Simulation summary

Formula & Case & Method & Remark & Fixed-geometry +2 → +1 level above the valence-band edge of 4H-SiC [eV] & Structural relaxation energy after vertical charging, q = +2 to q = +1 [eV] & Offset ΔQ of the potential energy minima in the configuration coordinate diagram, +2/+1 [amu^½ Å] \\
\hline
Si on C's site near the interface of SiO2 on the polar faces of 4H-SiC (model 3) & 0.5 Å into the 4H-SiC from interface 2, the C face, (000-1), of 4H-SiC against SiO2, at a site bonded to 4 Si & HSE06 hybrid DFT & one site in one model; one charge is only metastable; includes a wider rearrangement of the stack; not converged with the cell's size; this method missed its lab check; includes rebonding & 2.35 & 2.66 & 15.2 \\